α-cristobalite SiO$_2$(101) slab with 4.9 single Si–OH groups per square nanometer of surface, reaction O-Si(SiCl3)Cl2* + iPrOH → O-Si(SiCl3)Cl(OiPr)* + HCl (co-reactant's ligand exchange; following O-H* + Si2Cl6 → O-Si(SiCl3)Cl2* + HCl; the grafted Si is bonded to one O of the surface; SiCl3 = trichlorosilyl), 1.63 nm² supercell by transition-state theory on rev-vdW-DF2//r2SCAN+rVV10 (remark: r2SCAN+rVV10 missed its lab check on barriers; a higher saddle may lie on the way) → log10 of the barrier-crossing rate in s⁻¹ per vacant site from the gas phase at 100 °C and 1 Torr 2.0, log10 of the barrier-crossing rate in s⁻¹ per vacant site from the gas phase at 200 °C and 1 Torr 1.4, log10 of the barrier-crossing rate in s⁻¹ per vacant site from the gas phase at 300 °C and 1 Torr 1.0, log10 of the barrier-crossing rate in s⁻¹ per vacant site from the gas phase at 400 °C and 1 Torr 0.7, log10 k for the surface reaction of the adsorbed reactant (k in s⁻¹, 100 °C) 4.3, log10 k for the surface reaction of the adsorbed reactant (k in s⁻¹, 200 °C) 5.8